[HSE06] ordered Ge₂.₅Si₀.₅N₄ (Pm): computed smallest direct gap = 4.044 eV
[HSE06@PBE] ordered In₀.₇₅Ga₀.₂₅S (P3m1), at the lattice parameters of In₃GaSe₄: computed smallest direct gap = 1.008 eV
[r2SCAN+D3(BJ)] ZnCl₂ (R3̄m), 1 GPa: computed smallest direct gap = 4.914 eV
[PBEsol] Zn3S2Se (P3m1), +4.5% biaxial strain in the (0001) plane, other dimensions held: computed smallest direct gap = 1.178 eV